DFT results

cubic Bi4Ge3O12 (bismuth germanate) [I-43d] by r²SCAN => largest longitudinal component of the piezoelectric stress tensor in any direction 0.04 C m⁻², largest longitudinal piezoelectric charge coefficient 0.4 pC/N, largest shear piezoelectric strain coefficient 0.8 pC/N, absolute value of the hydrostatic piezoelectric modulus d_h 0.0 pC/N, largest longitudinal open-circuit electric field per unit uniaxial stress 3.2 mV m/N, (k_t²)_max 0.0 %
orthorhombic intermetallic YNiAl3 [Pnma] by r²SCAN => λ 0.26, share of the total EPC constant due to the three lowest-frequency phonon branches 9 %, T_c 0.00 K, T_c (anisotropic) 0.00 K, Sommerfeld constant γ including the electron-phonon factor (1 + λ) 5.3 mJ/(K² mol of formula units), sum of the spin-up and spin-down DOS at the Fermi energy 0.36 per eV per atom
InGaO2 [R-3m], at 300 K by r²SCAN (remark: metallic, and in good metals electrons carry most of the heat; the lattice part leaves out scattering by electrons, so may be too high) => lattice thermal conductivity κ_L 19 W/m-K, lattice thermal conductivity κ_l in the absence of isotopic disorder 19 W/m-K, phonon thermal conductivity for a grain size of 100 nm 11 W/m-K, phonon thermal diffusivity 7.0 mm²/s, C_V per unit volume 2.66 MJ/(m³ K), heat-capacity-weighted phonon–phonon linewidth in per cent of frequency 1.7
rhombohedral Cs3(B12H12)Br [R-3m], conduction electrons by HSE06 + spin-orbit coupling => Seebeck coefficient at 600 K and a carrier concentration of 1e+18 cm⁻³ -470 μV/K, Seebeck coefficient at 600 K and a carrier concentration of 1e+19 cm⁻³ -276 μV/K, Seebeck coefficient at 600 K and a carrier concentration of 1e+20 cm⁻³ -112 μV/K
Cd2Si2As3P [C2] by r²SCAN => F_vib(50 K) 39 meV atom⁻¹, F_vib(100 K) 35 meV atom⁻¹, F_vib(200 K) 17 meV atom⁻¹, F_vib(298 K) -11 meV atom⁻¹, F_vib(600 K) -138 meV atom⁻¹, F_vib(1000 K) -364 meV atom⁻¹
monoclinic CaCoTeO6 [C2] by r²SCAN+U and HSE06 => ε(0) 10
monoclinic Sr2AgSbO6 [P2_1/c] by r²SCAN => mean phonon frequency ⟨ω⟩ for Ag atoms 202 cm^-1, mean phonon frequency ⟨ω⟩ for Sr atoms 138 cm^-1, mean phonon frequency ⟨ω⟩ for Sb atoms 229 cm^-1, mean phonon frequency ⟨ω⟩ for O atoms 412 cm^-1
monoclinic calcium scandium telluride CaSc2Te4 [P2/m] by HSE06 + spin-orbit coupling => intrinsic thermopower at 300 K 198 μV/K, intrinsic thermopower at 600 K 67 μV/K, intrinsic thermopower at 900 K 22 μV/K
triclinic ScSeS [P-1], holes by HSE06 + spin-orbit coupling => Seebeck coefficient at 300 K and a carrier concentration of 1e+18 cm⁻³ 541 μV/K, Seebeck coefficient at 300 K and a carrier concentration of 1e+19 cm⁻³ 345 μV/K, Seebeck coefficient at 300 K and a carrier concentration of 1e+20 cm⁻³ 161 μV/K, Seebeck coefficient at 300 K and a carrier concentration of 1e+21 cm⁻³ 45 μV/K
orthorhombic La2YSbO7 [Imma] by r²SCAN => max. phonon frequency 743 cm^-1, phonon band centre 317 cm^-1, equivalent Debye temperature for the first phonon frequency moment 608 K, widest phononic band gap 0 cm^-1, zero-point energy 59.0 meV atom⁻¹, specific heat capacity at constant volume c_V (T = 298 K) 0.367 J/g·K
monoclinic In3SbS6 [P2_1/m], conduction electrons by HSE06 + spin-orbit coupling => Seebeck coefficient at 900 K and a carrier concentration of 1e+18 cm⁻³ -679 μV/K, Seebeck coefficient at 900 K and a carrier concentration of 1e+19 cm⁻³ -481 μV/K, Seebeck coefficient at 900 K and a carrier concentration of 1e+20 cm⁻³ -286 μV/K, Seebeck coefficient at 900 K and a carrier concentration of 1e+21 cm⁻³ -118 μV/K
tetragonal silver cadmium indium sulfide AgCd2InS4 [I-42m] by r²SCAN+rVV10 => Ag RMS displacement per axis at 0 K 0.056 Å, Cd RMS displacement per axis at 0 K 0.048 Å, In RMS displacement per axis at 0 K 0.043 Å, S RMS displacement per axis at 0 K 0.054 Å